First-principles data

crystal  case  theory  remark  stable charge with the Fermi level at the VBM of 4H-SiC [e]  stable charge with the Fermi level at the CBM of 4H-SiC [e]
vacant O site near the boundary between a nitrided SiO2 film and the polar faces of the 4H polytype of SiC  defect 3.0 Å deep in amorphous SiO2 from interface no. 1, nitridated SiO2 on the Si face of (0001) 4H-SiC, at a site bound to 2 Si  TASK  one site in one model; shallow levels aren't counted; a lower state of another sort isn't counted  2  0.00